Simulation summary

We ran RPBE on rescaled rev-vdW-DF2 geometries on Mo/Si-terminated tetragonal MoSi₂(110) with one Mo atom at 0.1 Å depth replaced by Ge (remark: the same calculation in rev-vdW-DF2 missed its lab check on pure metals) and found that its substitution energy of Ge for Mo relative to bulk Ge and bulk Mo is 1.64 eV and its impurity segregation energy, E(this site) − E(same site type 4.6 Å deep) is -3.27 eV.
When one Ge atom filling a monovacancy 4.4 Å beneath the W(110) surface is calculated with BEEF-vdW on rescaled rev-vdW-DF2 geometries (remark: the same calculation in rev-vdW-DF2 missed its lab check on pure metals), the substitution energy of Ge for W relative to bulk Ge and bulk W is 1.22 eV.
When substitutional C at the Si site 4.9 Å below the Ni/Si-terminated NiSi(111) surface (axes b < a < c) is calculated with RPBE on rescaled rev-vdW-DF2 geometries (remark: the same calculation in rev-vdW-DF2 missed its lab check on pure metals), the formation energy of substitutional C at the Si site with respect to CH₄(g) − 2 H₂(g) and Si(s) is 4.63 eV.
We ran BEEF-vdW on rescaled rev-vdW-DF2 geometries on one W atom filling a single Al vacancy in the top atomic layer of the Al-terminated (110) facet of Al₃Ta (remark: the same calculation in rev-vdW-DF2 missed its lab check on pure metals) and found that its substitution energy of W for Al relative to bulk W and bulk Al is 2.61 eV and its impurity segregation energy, E(this site) − E(same site type 5.3 Å deep) is 0.79 eV.
We ran BEEF-vdW on rescaled rev-vdW-DF2 geometries on one Si atom filling a monovacancy 2.1 Å beneath the Mo(110) surface (remark: the same calculation in rev-vdW-DF2 missed its lab check on pure metals) and found that its substitution energy of Si for Mo relative to bulk Si and bulk Mo is -0.34 eV and its impurity segregation energy, E(this site) − E(same site type 4.4 Å deep) is 0.11 eV.
When one Sb atom filling a monovacancy 2.2 Å beneath the Ir(111) surface is calculated with RPBE on rescaled rev-vdW-DF2 geometries (remark: the same calculation in rev-vdW-DF2 missed its lab check on pure metals), the substitution energy of Sb for Ir (Sb referenced to gas-phase SbH₃ minus 3/2 H₂, Ir to solid Ir) is 0.07 eV and the impurity segregation energy, E(this site) − E(same site type 4.4 Å deep) is -0.25 eV.
When one Si atom filling a monovacancy 1.2 Å beneath the Rh(110) surface is calculated with rev-vdW-DF2 (remark: this method missed its lab check on pure metals), the substitution energy of Si for Rh relative to bulk Si and bulk Rh is -1.72 eV and the impurity segregation energy, E(this site) − E(same site type 5.2 Å deep) is -0.40 eV.
When one germanium atom replacing silicon in the outermost plane of the silicon-terminated (111) face of TiSi₂ in the C54 structure (axes a < b < c) is calculated with rev-vdW-DF2 (remark: this method missed its lab check on pure metals; the clean surface is partly reconstructed), the substitution energy of Ge for Si relative to bulk Ge and bulk Si is -0.27 eV and the impurity segregation energy, E(this site) − E(same site type 4.4 Å deep) is -0.56 eV.
When I in place of one Cu atom 4.1 Å below the Cu(111) surface is calculated with r²SCAN+rVV10 on rescaled rev-vdW-DF2 geometries (remark: the same calculation in rev-vdW-DF2 missed its lab check on pure metals), the substitution energy of I for Cu (I referenced to gas-phase HI minus ½ H₂, Cu to solid Cu) is 2.90 eV.
When I substituting for one Al atom at a depth of 1.1 Å in Al-terminated Al₃Ti(110) (I relaxes off the site) is calculated with r²SCAN+rVV10 on rescaled rev-vdW-DF2 geometries (remark: the same calculation in rev-vdW-DF2 missed its lab check on pure metals), the substitution energy of I for Al (I referenced to gas-phase HI minus ½ H₂, Al to solid Al) is 0.56 eV and the impurity segregation energy, E(this site) − E(same site type 4.0 Å deep) is -1.93 eV.
We ran rev-vdW-DF2 on one O atom filling a monovacancy 0.3 Å beneath the Ru(101̄1) surface (O relaxes off the site) (remark: this method missed its lab check on pure metals; metastable, as the impurity lies lower away from the site) and found that its ΔE for host + H₂O(g) → host with O replacing one Ru + H₂(g) + Ru(s) is 0.76 eV and its impurity segregation energy, E(this site) − E(same site type 4.4 Å deep) is -3.02 eV.
We ran RPBE on rescaled rev-vdW-DF2 geometries on substitutional Ga at the Si site 3.0 Å below the Co/Si-terminated CoSi(100) surface (remark: the same calculation in rev-vdW-DF2 missed its lab check on pure metals; the clean slab may be magnetic) and found that its substitution energy of Ga for Si (Ga referenced to gas-phase GaH₃ minus 3/2 H₂, Si to solid Si) is -0.36 eV.